Computed values

Task: estimate the harmonic transition-state theory on rev-vdW-DF2 result for decomposition of adsorbed CHC(O)CCHCHC to adsorbed CCHCHCCO and adsorbed CH on the Pt(111) surface (remark: this method missed its lab check on barriers).
Answer: base-10 logarithm of the forward reaction rate constant in s⁻¹ at 200 °C 4.3, base-10 logarithm of the forward reaction rate constant in s⁻¹ at 300 °C 5.9, base-10 logarithm of the forward reaction rate constant in s⁻¹ at 400 °C 7.1 and 300 °C reverse rate constant per site at unit coverages, log10(k/s⁻¹) -1.3

Q: What does HSE06 ΔSCF give for an Al atom (bonded to 1 H at 1.77 Å and 4 O at 1.81 to 1.87 Å; bonded to the added H; 5.3 Å into the amorphous Al2O3 from the other interface) at interstitial H (charge -1; 4.7 Å into the amorphous Al2O3 from the interface) in a stack of non-crystalline HfO₂ layer over a non-crystalline Al₂O₃ underlayer (remark: atoms' shifts narrowly missed their lab check; one small model of the interface; the frozen core made Al's shifts 12% off in test molecules)?
A: The ΔEB(Al 2p) relative to the same atom in the defect-free system is -0.31 eV.

Task: estimate the r²SCAN result for the Ga_In–V_In center in bixbyite indium sesquioxide in Ia3̄ (charge -1, on the In site with 6 O at 2.13 to 2.23 Å, atom: Ga with 5 O at 1.88 to 2.12 Å, part of the defect).
Answer: ground-state Bader charge of Ga 1.91 e

Q: What does LC-ωPBE-D3(BJ)/SMD//B3LYP-D4 give for hydrolysis of the Ge–Si bond in the SiGe cluster model Ge(SiH₃)(OH)₂-SiH₃ by H2O in aqueous solution (4 additional explicit water molecules, pure water, associative mechanism) (remark: this method missed its lab check)?
A: The G(reactant complex) − G(separated reactants) at 25 °C is 17.1 kJ mol⁻¹, the ΔG for forming the first intermediate, an adduct, from the separate reactants at 25 °C is 90.8 kJ mol⁻¹, the relative free energy of TS2 at 25 °C (Ge-Si cleavage, separated reactants taken as zero) is 163.3 kJ mol⁻¹, the relative free energy of the bond-cleaved second intermediate bearing a new group on its center (25 °C, sum of isolated reactants set to zero) is 160.2 kJ mol⁻¹, the Gibbs free energy of TS3 (H transfer) relative to the separated reactants at 25 °C is 163.7 kJ mol⁻¹ and the ΔG of the product complex vs. separated reactants (25 °C) is -7.3 kJ mol⁻¹.

Task: estimate the HSE06+D3(BJ) + transition-state theory with a kT/h prefactor result for an O vacancy near the interface of an amorphous Al₂O₃ layer on a MoS₂ monolayer (1.5 Å into the amorphous Al2O3 from interface 1, total charge +2, reaction: H in the O vacancy + H on a nearby anion → the vacancy + H2) (remark: one path at one site in one model; may include a change elsewhere in the stack; not checked against measurements).
Answer: log10(kf/s⁻¹) with zero-point energy correction at 125 °C -4.9 and log10(kf/s⁻¹) with zero-point energy correction at 400 °C 2.6

Task: estimate the r2SCAN ΔSCF result for an O atom (neighbours Zn at 2.08 Å (which has 5 O), In at 2.11 Å (6 O), In at 2.11 Å (5 O), In at 2.50 Å (6 O)) in amorphous In-Zn oxide (In:Zn = 2:1) (defect-free, quenched sample 5) (remark: not checked against measurements; a learned potential made the glass).
Answer: O 1s core-level shift (CLS) from the mean O binding energy in the pristine film -0.03 eV

Task: estimate the r2SCAN ΔSCF result for an O atom (of a hydroxyl; neighbours Ga at 2.05 Å (which has 5 O), Zn at 2.15 Å (4 O), In at 2.33 Å (5 O); H at 0.972 Å; 0.97 Å from the defect) at interstitial H (charge +1; as a hydroxyl; nearest metals Ga at 2.4 Å, Zn at 2.6 Å, In at 2.7 Å, Ga at 3.2 Å and Zn at 3.3 Å) in amorphous InGaZnO₄ with a low mass density of 4.75 g cm⁻³ (remark: a learned potential made the glass; includes a lasting rearrangement of the glass; without the cell's charged background, about 0.2 eV higher per unit of positive charge).
Answer: O 1s core-level shift (CLS) from the mean O binding energy in the pristine film 1.50 eV

Q: What does ωB97X-D3(BJ) give for the gas-phase protolysis NiCp2 + CH3SH → Ni(CH3S)Cp + CpH?
A: The Ni–C bond distance (reacting bond, first reactant) is 2.19 Å, the Mayer bond order in reactant 1 of the Ni–C bond involved in the reaction is 1.87, the first reactant's Hirshfeld charge on nickel is 0.23 e, the separation between the H and S atoms of the second reactant's reacting bond is 1.34 Å and the Mayer's bond order for the reacting hydrogen-sulfur bond in the second-listed reactant is 0.98.

Q: What does r2SCAN ΔSCF on r2SCAN+rVV10 geometries give for a surface O atom (bonded to Hf, and to Hf of the adsorbate; accepting an H bond from O; level with the adsorbate-free surface's top heavy atom) beside the adsorbed product of the step O-Hf(NEtMe)3* + O → O-Hf(NEtMe)2(NMeCHMe)* + OH (earlier: Hf(NEtMe)4 binds at O-H and loses NEtMe as HNEtMe) on (1̄11)-oriented monoclinic HfO₂ after surface hydroxylation (2.3 × 10¹⁴ terminal and 2.3 × 10¹⁴ bridging OH groups/cm²) (coverage 0.76 × 10¹⁴ cm⁻²) (remark: its lab check passed, but had no case like this; the product may have lower forms)?
A: The O 1s core-level binding energy (CLBE, from the surface's pre-adsorption vacuum level, aligned to one measured peak) is 534.97 eV, the O 1s chemical shift referenced to the substrate's own O 1s line is -0.23 eV, the O 1s BE shift from the substrate line (initial-state part only) is -0.19 eV and the core-hole screening contribution to the O 1s BE shift relative to the substrate signal is -0.04 eV.

Q: What does r²SCAN give for Co_Ta in hexagonal tantalum(III) nitride in P6̄2m (lowest-energy inequivalent site) (remark: not checked against measurements; may not be converged with the cell's size)?
A: The defect formation energy of dissolved Co, chemical potentials fixed by bulk Co and bulk Ta is 2.99 eV.

Task: estimate the B3LYP-D4/C-PCM result for NH₃-mediated hydrolytic B-O cleavage of BF₂-OSi(OH)₃ (a cluster representing borosilicate glass) in water (associative pathway, 3 additional explicit waters, etchant concentration 1 mol/L) (remark: this method missed its lab check; rough, as its top isn't a saddle).
Answer: Gibbs energy change at 25 °C on going from the structure at the foot of the ωB97M-V barrier to the one at its top 81.6 kJ mol⁻¹

Q: What does LC-ωPBE-D3(BJ)/SMD//B3LYP-D4 give for the aqueous cleavage of the Si-O bond of Si(OSiH3)F2-OSiH3 (a cluster model of SiO2) by F⁻ (4 further explicit waters, etchant at 1 mol/L, an alternative to the lowest path found, associative path) (remark: this method missed its lab check)?
A: The Gibbs free energy barrier at 25 °C (largest rise from the reactants or any preceding minimum) is 46.3 kJ mol⁻¹.

Q: What does DD-PBE0 on HSE06 geometries give for Ir on Si's site in 4H-SiC in P63mc (4H polytype, charge -1, spin 1, on the hexagonal site of Si, about Cs symmetry, nucleus: C with 4 Si at 1.88 to 1.90 Å, 4.75 Å from the atom with the most spin) (remark: the ground state is unsure)?
A: The ¹³C isotropic hyperfine parameter a_iso is 10.5 MHz, the anisotropic ¹³C HFC A_aniso (A∥ = A_iso + 2A_aniso) is 1.03 MHz and the ∫(ρ↑ − ρ↓) dV over the atom's Voronoi cell is 0.021 electrons.

Q: What does rev-vdW-DF2 give for Zr substituting for one Al atom at a depth of 4.2 Å in Al/Ni-terminated NiAl(110)?
A: The height of Zr relative to the top atomic plane of the clean surface is -4.08 Å, the Zr displacement from the ideal lattice site is 0.08 Å, the distance between Zr and the closest Ni atom is 2.56 Å, the distance between Zr and the closest Al atom is 2.92 Å, the net Bader charge of Zr is 1.31 e and the maximum host-atom displacement Δr_max is 0.16 Å.

Task: estimate the harmonic transition-state theory on optB88-vdW//rev-vdW-DF2 result for the reaction AlH2(Me-amd)* → AlH2* + Me-amd* on Co(0001) (Me-amd: N,N'-dimethylacetamidinate) (remark: the same calculation in rev-vdW-DF2 missed its lab check on barriers; only an estimate, as no saddle converged; a reactant or product has no intact minimum; further bonds break past the saddle).
Answer: base-10 logarithm of the forward reaction rate constant in s⁻¹ at 200 °C -1.7, base-10 logarithm of the forward reaction rate constant in s⁻¹ at 300 °C 1.0, base-10 logarithm of the forward reaction rate constant in s⁻¹ at 400 °C 2.8 and log10 of the reaction probability per gas-surface collision at 300 °C 0.0

Q: What does r2SCAN-D4/SMD//B3LYP-D4 give for the formation of ScCl₂(OOH)(H₂O) and Sc(OH)₃(H₂O) from H₂O₂ and Sc(OH)₂(OScCl₂(H₂O))(H₂O) in aqueous solution (purely implicit solvation in pure water, undissociated molecules at 1 M) (remark: checked against only a few measurements)?
A: The Gibbs free energy change for the reaction at 25 °C is 16.9 kJ mol⁻¹.

Q: What does HSE give for a silicon vacancy near the interface between SiO₂ and Si₀.₇₅Ge₀.₂₅(110) strained to the Si lattice (2.9 Å from interface 1 on the Si₀.₇₅Ge₀.₂₅ side, at a site with 2 Ge and 2 Si nearest neighbours) (remark: one site in one model; one charge is only metastable; includes a wider rearrangement of the stack; its rebonding leaves an atom further out short of a bond; not converged with the cell's size; this method missed its lab check)?
A: The vertical transition level relative to the valence band maximum of Si₀.₇₅Ge₀.₂₅, q = +1 → 0 is 0.20 eV, the energy gained by relaxing the defect in charge state 0 from the geometry of charge state +1 is 0.41 eV and the mass-weighted structural difference between the equilibrium geometries in charge states +1 and 0 is 4.0 amu^½ Å.

Task: estimate the r2SCAN+rVV10 on rev-vdW-DF2 geometries result for an ordered monolayer of the carboxylic acid C12H24O3 (R-COOH → RCOO* + ½ H2, R = 11-hydroxyundecyl) on clean tantalum (110) surface (packing density 4.35 molecules/nm², 1 per supercell) (remark: not checked against measurements).
Answer: substrate workfunction (WF) before SAM deposition 5.01 eV

Task: estimate the GGA-PBEsol result for a single Ti atom adsorbed at the B step edge (triangular microfacet) of Ag(111) (remark: the same calculation in r2SCAN+rVV10 missed its lab check on metal adatoms; the adatom is metastable, as it's lower once it enters or rearranges the surface).
Answer: adsorption energy at the base of the step, with respect to an isolated atom (negative means binding) -4.055 eV

Q: What does r²SCAN give for O vacancy with added N near the amorphous Al₂O₃/amorphous InGaZn₄O₇ interface (depth in a-InGaZn₄O₇ = 6.4 Å, relative to interface 1) (remark: one site in one model; a lower structure may be missing; the passivant doesn't stay bonded at the defect; a nearby site is lower; a lower state of another sort isn't counted; includes a wider rearrangement of the stack; not checked against measurements)?
A: The binding energy of N relative to a free N atom (positive if bound), Fermi level at the VBM of amorphous InGaZn₄O₇ is 3.49 eV.

Q: What does r2SCAN + T-matrix and Boltzmann transport give for B_O in B4 zinc monoxide (B shifted off its lattice site (interstitial-like, adjacent vacancy), net defect charge +3, no phonon scattering by carriers, direction-averaged) (remark: this method missed its lab check on dopants that give free carriers; the defect's scattering is probably a little low)?
A: The lattice thermal conductivity at room temperature for a defect concentration of 1 × 10¹⁷ cm⁻³ is 47.9 W/(m K), the lattice thermal conductivity κL (300 K, 1e18 defects/cm³) is 46.5 W/(m K), the lattice heat conductivity for 1 × 10¹⁹ defects per cubic centimeter at room temperature is 37.6 W/(m K), the kph (300 K, defect conc. 1e20 cm⁻³) is 18.2 W/(m K) and the lattice thermal conductivity at room temperature for a defect concentration of 1 × 10²¹ cm⁻³ is 5.85 W/(m K).

Task: estimate the transition-state theory with Eckart tunneling on r2SCAN-D4//ωB97X-D3(BJ) result for the gas-phase protolysis Ga(C2H5)(NH2)2 + NH3 → Ga(NH2)3 + C2H6 (remark: the same calculation in ωB97M-V missed its lab check on rates).
Answer: decadic logarithm of the reaction rate constant in cm³ per molecule per second at 100 °C in the high-pressure limit -25.8, decadic logarithm of the reaction rate constant in cm³ per molecule per second at 200 °C in the high-pressure limit -23.4, decadic logarithm of the reaction rate constant in cm³ per molecule per second at 300 °C in the high-pressure limit -21.8 and decadic logarithm of the reaction rate constant in cm³ per molecule per second at 400 °C in the high-pressure limit -20.5

Task: estimate the r2SCAN+rVV10 result for a neutral Pb atom on Si's site in clean Si(001)-(2×1) with a top layer of As (lateral cell area of 2.36 nm²) (remark: this method missed its lab check; includes a rearrangement of the surface).
Answer: E(layer 3, under a dimer row) − E(layer 9) 0.34 eV

Q: What does r2SCAN+rVV10 give for one Mg atom on free-standing monolayer 1H-MoSe2 with a vacancy of one Mo and three of its Se neighbours (cut from the upper face) (at the transition state for passing through)?
A: The height above the mid-plane of the sheet is -0.34 Å, the net Bader charge of Mg is 1.59 e, the Hirshfeld-partitioned spin magnetization on Mg is 0.00 μB, the total spin magnetic moment is 0.0 μB, the nearest-neighbour Mg–Se distance is 2.45 Å and the sheet deformation energy is 1.06 eV.

Q: What does B2GP-PLYP-D3(BJ)//ωB97X-D3(BJ) give for gaseous RhO (name: rhodium monoxide) (remark: this method's mean absolute error is over its lab check's limit)?
A: The adiabatic EA is 1.45 eV.

Task: estimate the LAK on r2SCAN geometries result for a Zn atom (neighbours O at 1.97, 1.98, 2.01 and 2.02 Å; nearest metal Zn at 2.89 Å; 5.1 Å from the defect) at an O vacancy with one H 2.2 Å away (charge 0; as H on metal; the missing O was bonded to 2 Ga and 1 Zn; the metals nearest to the vacant site are Ga at 1.9 Å, Zn at 2.5 Å, Ga at 2.7 Å, Zn at 3.1 Å and Zn at 3.2 Å) in amorphous 1:1:2 indium-gallium-zinc oxide (remark: a learned potential made the glass; this form is never the stable one in HSE06).
Answer: spin-up minus spin-down s-electron count in the atomic PAW sphere 0.004 electrons, p-electron spin moment of the atom within its PAW sphere 0.003 electrons and d-orbital spin population in the atom's PAW sphere 0.002 electrons

Task: estimate the LAK on r2SCAN geometries result for an O atom (neighbours Zn at 1.89 Å (which has 4 O), Zn at 1.91 Å (4 O), In at 2.19 Å (6 O), Zn at 2.45 Å (5 O); 3.4 Å from the defect) at an O vacancy holding one H (charge 0; as H on metal; the missing O was bonded to 1 In and 2 Zn; nearest metals Zn at 1.9 Å, In at 2.2 Å, Zn at 2.2 Å, In at 2.8 Å and Zn at 3.1 Å) in amorphous In-Ga-Zn oxide (In:Ga:Zn = 2:1:3) (remark: a learned potential made the glass; it may ionize in a larger cell; this form is never the stable one in HSE06).
Answer: spin-up minus spin-down s-electron count in the atomic PAW sphere 0.003 electrons and p-electron spin moment of the atom within its PAW sphere 0.040 electrons

Task: estimate the RPBE//rev-vdW-DF2 result for adsorbed CH₃ on a ruthenium (101̄5) surface already covered with 1.8 ethylbenzene molecules per square nanometer (1.69 nm² cell, PhEt: ethylbenzene) (remark: the same calculation in rev-vdW-DF2 missed its lab check on clean surfaces).
Answer: E_ads (negative if bound) -1.71 eV

Q: What does HSE06 on r2SCAN geometries give for F-43m CdTe containing 4.5×10²⁰ cm⁻³ of Al_Cd defects (3.12% of Cd sites) (regular array of uncharged dopant atoms, r2SCAN+rVV10-optimized cell of the undoped host, spin-orbit effects omitted) (remark: not checked against measurements)?
A: The n/ND is 1 and the calculated undoped host band gap is 1.543 eV.

Q: What does HSE give for Feᵢ in α-aluminium oxide in R3̄c (total magnetic moment 0 μB for q = +2 and 1 μB for q = +1, metastable configuration at q = +1) (remark: the spin is unsure; a lower electronic state was found)?
A: The (+2/+1) charge transition level above the VBM is 4.97 eV and the (+2/+1) charge transition level below the CBM is 3.15 eV.

Q: What does rev-vdW-DF2 on r2SCAN+rVV10 geometries give for the reaction P-O + HBr → P-Br + H-O of one molecule with one P-O bond in B/P co-doped amorphous silica (3 B and 2 P per 14 Si, Si₂₈B₆P₄O₇₅ supercell) (at a representative 1.56 Å P–O bond, attacked P coordinated by 4 O, leaving O by 1 P and 1 Si, P–O–Si angle 138°) (remark: not checked against measurements; the glass is a bond-switching model)?
A: The encounter complex energy relative to the infinitely separated molecule and glass is -0.44 eV.

Task: estimate the rev-vdW-DF2//r2SCAN+rVV10 result for acetylacetone (enol) adsorbed on fluorinated bixbyite Y2O3(111), with 9.3 F per nm² (coverage 0.52 per nm², reacted: split into C5H7O2 (on Y) and H (on O), 1 O-H bond opened) (remark: not checked against measurements; one of several forms of this termination; other products may be lower).
Answer: reaction energy for chemisorption from the gas, with reaction at the surface (negative = exothermic) -1.35 eV